Computed values

At the r2SCAN meta-GGA level, hexagonal FeSb (P6_3/mmc) ((10-10)-layered antiferromagnetic order) (remark: doubtful: it includes the strain energy of another functional's geometry) shows an energy relative to the ferromagnetic start of -131.5 meV per Fe atom. According to rigid-ion Morse (force field), tetragonal ordered Ba0.5Sr0.5ZrO3 (P4/mmm) has a volume of 14.6 Å³ per atom.